Computed values

In2Sc2P3F3 in C2, no. 5, +1.5% uniaxial strain along [010] / r2SCAN / calculated band gap 0.8 eV
Al2W5Ti in P-4m2, no. 115 / EAM (force field) / lowest optical phonon at the zone centre (negative if imaginary) 110.2 cm⁻¹
Pt3AgCa2 in R-3m, no. 166 / revTPSS / density of states within about 0.2 eV of the Fermi level 0.555 states/eV per atom
MoWTaS6 in Cm, no. 8 / r2SCAN+D3(BJ) / lattice constant a 12.23 Å / lattice constant b 3.231 Å / lattice constant c 9.604 Å / density 6.606 g/cm³ / mean distance to the nearest neighbour 2.412 Å / β of the conventional cell 120.1 °